The (110) surface of Co [Fm-3m] (3.7 Å film) was studied in DFT-PBE, where its net spin moment equals 1.80 μ_B/atom.